According to r2SCAN+rVV10, GaSb2 (R-3m) has a shear modulus of 16 GPa and a Young modulus of 42 GPa.
According to r2SCAN+U, ordered Sr1.5Ca0.5MnWO6 (P1) has a shear modulus of 64 GPa and a Young modulus of 167 GPa.
According to r2SCAN+U, hematite (Fe2O3) has a shear modulus of 93 GPa and a Young modulus of 243 GPa. In the lab, it shows a shear modulus of 91 GPa (hematite, 298 K) and a Young's modulus of 275 GPa (hematite).
According to GGA-PBEsol, Tl2Hg3Te4 (C2/c) has a shear modulus of 12 GPa and a Young modulus of 31 GPa.
According to r2SCAN+rVV10, P12O25 (Pmn21) has a shear modulus of 39 GPa and a Young modulus of 91 GPa.
At the r²SCAN level, Mn2NiCuSb2 (F-43m) shows a shear modulus of 50 GPa and a Young modulus of 130 GPa.
According to r²SCAN, TiNb4Te2S6 (P-1) has a shear modulus of 52 GPa and a Young modulus of 128 GPa.
According to r2SCAN+rVV10, ordered Hg0.2Zn0.8Se (I-4) has a shear modulus of 26 GPa and a Young modulus of 68 GPa.
According to r2SCAN+rVV10, PbSn6GeS8 (Pm) has a shear modulus of 21 GPa and a Young modulus of 51 GPa.
At the GGA-PBEsol level, K5Sr3Nb4Mo4O24 (C2) shows a shear modulus of 111 GPa and a Young modulus of 280 GPa.
According to r²SCAN, K2O (P-62m) has a shear modulus of 12 GPa and a Young modulus of 33 GPa.
According to r2SCAN+D4, Sc2CHF (P3m1) has a shear modulus of 85 GPa and a Young modulus of 208 GPa.
According to r²SCAN, orthorhombic Ba2SiO4 (Pnma) has a shear modulus of 38 GPa and a Young modulus of 98 GPa.
According to r2SCAN+rVV10, Mg3TeO6 (R3) has a shear modulus of 90 GPa and a Young modulus of 225 GPa.
According to r2SCAN+U+rVV10, Co5TeO7 (P2_1) has a shear modulus of 32 GPa and a Young modulus of 87 GPa.
According to r2SCAN+U, Cu3FeO3 (Pca2_1) has a shear modulus of 14 GPa and a Young modulus of 40 GPa.